First-principles data

formula, space group, method, mixing energy relative to SiO2 and GeO2 in the P3221 structure [meV per atom]
monoclinic Si2GeO6, C2, DFT-PBEsol, 10.22